I substituting for Se in Cu2CdSnS2Se2 in Fmm2 (1 in 8) was studied in PET-OMat-S (machine-learned potential), where its substitutional energy equals 0.7 eV.
La2Mn5B4 in Fmmm was studied in PBEsol+DMFT, where its maximum long-time d-shell magnetic moment in the paramagnetic phase equals 2.535 μ_B and its highest instantaneous on-site magnetic moment of the d electrons equals 2.950 μ_B.
Cu5Al in P-62m was studied in vdW-DF3-opt2 (remark: doubtful: it includes the strain energy of another functional's geometry), where its heat of formation equals -0.1 eV atom⁻¹.
Within r2SCAN, Zn2WMoN4 in P-6m2 is found to have an atomic volume of 10 Å³ per atom.
Within r2SCAN, the (100) surface of Fe2Sn13 in P-1 (13.6 Å thick) is found to have a workfunction of 4.3 eV.
Within PBEsol, the (110) surface of MgMnAu2 in Fm-3m (9.0 Å film) is found to have a workfunction of 4.2 eV.
Fr5HF4 in I4/m was studied in B1WC, where its theoretical largest energy gap near the Fermi level equals 3.779 eV and its theoretical energy gap between occupied and unoccupied states equals 3.779 eV.
Within PET-MAD-S 1.6 (machine-learned potential), the (001) surface of thallium(I) astatide in Fm-3m (7.0 Å thick) is found to have a surface energy γ of 0.1 J/m^2.